* zinc-blende GaAs, (Be_Ga–V_As) defect complex, charge -1, spin 1/2, about Cs symmetry, nucleus: As with 4 Ga at 2.44 to 2.49 Å, 2.49 Å from the atom with the most spin, mean of 2 alike: HSE06 hybrid DFT (remark: this charge is never the stable one) ⁷⁵As NQCC 25.8 MHz, asymmetry parameter of the electric-field-gradient (EFG) tensor 0.45, spin-up minus spin-down electron count in the atom's Voronoi cell 0.059 electrons, s-projected spin magnetization within the atom's PAW sphere 0.006 electrons, p-projected spin magnetization within the atom's PAW sphere 0.023 electrons, d-orbital spin population in the atom's PAW sphere 0.002 electrons